With PET-OMAD-S (machine-learned potential), we obtain for Cd2ZnHgS2Se2 [R3m] (1 + 1 superlattice) an incompressibility of 58 GPa.
In experiments on AlAs (F-43m), the bulk modulus is 77 GPa (zincblende). Calculations on zincblende aluminum arsenide with DFT-PBEsol yield an incompressibility of 69 GPa.
Calculations on Al₂AsPS₄Se₄ [P4̄] (2 + 2 superlattice) with PET-MAD-S 1.6+D3(BJ) (machine-learned potential) yield an incompressibility of 18 GPa.
Calculations on CoFe₂Mn [P6̄m2] with PET-OMat-S (machine-learned potential) yield an incompressibility of 198 GPa.